DFT results

B20 NiSi, Sn_Si, 1 in 16 by SG4 -> energy of substitution 1.5 eV
Ti₃PbO₇ (space group P2₁/m, no. 11), Ag_Pb, 1 in 4 by HSE06 hybrid DFT -> computed largest E_g near the Fermi energy 1.852 eV, computed highest occupied to lowest unoccupied eigenvalue gap 0.940 eV, total magnetization of the cell 1 μB, max. atomic spin moment m_s 0.522 μB
VZr₃C₂ (space group P6₃/mmc, no. 194), Zrᵢ (q = 0), 36-atom cell by GGA-PBEsol (remark: not the ground state) -> DOS near E_F (about ±0.4 eV) 0.642 states/eV per atom, spin polarization near the Fermi level 11.87 %, total magnetization of the cell 3.704 μB, max. atomic spin moment m_s 1.130 μB
Mo₃Hf (space group Immm, no. 71) by GGA-PBEsol -> volume per atom 16 A^3/atom
ZrHfCGe (space group P6̄m2, no. 187) by optB88-vdW -> DOS near E_F (about ±0.4 eV) 0.367 states/eV per atom
Ga₂Au₂HfBa (space group P6̄m2, no. 187) by GGA-PBEsol -> DOS near E_F (about ±0.2 eV) 0.502 states/eV per atom, G_Hill 37.70 GPa, E_Hill 98.10 GPa, c11 175.8 GPa, c12 87.94 GPa, c13 34.16 GPa
NiIr₃(110) slab (space group P4/mmm, no. 123), 3.8 Å film by r2SCAN meta-GGA -> avg. NN distance r_NN 2.489 Å, geometric slab thickness excluding atomic radii 1.797 Å, minimum distance between any two atoms 2.464 Å
Ga₂HgSe₂(010) slab (space group C2/m, no. 12), 7.5 Å film by r2SCAN meta-GGA -> EA 3.9 eV